DFT results

crystal & case & functional & Rh-P distance in the transition state (breaking bond) [Å] & magnitude of the transition state's imaginary frequency (rigid slab) [cm-1] & net Bader charge on the adsorbate in the transition state [e] & zero-point correction to the forward barrier [eV] \\
\hline
RhCl(PF3)2* → RhCl(PF3)* + PF3* on CO-precovered Rh(211) (7.3 CO/nm²) & 1.78 nm² surface supercell & rev-vdW-DF2 & 2.58 & 73 & -0.17 & -0.01 \\